[PET-MAD-S 1.6 (machine-learned potential)] MgY2Ge2 [P4/mbm]: heat of formation = -0.89 eV per atom
[rev-vdW-DF2] H2FeO2 [P-3m1], sheet, 1 layer: heat of formation = -0.91 eV per atom